Computed values

Ta$_{3}$NbSn$_{2}$O$_{12}$ (P1) / HSE06 / alloy formation enthalpy from the C2/c parent compounds Ta$_{2}$SnO$_{6}$ and Nb$_{2}$SnO$_{6}$: -0.052 meV/atom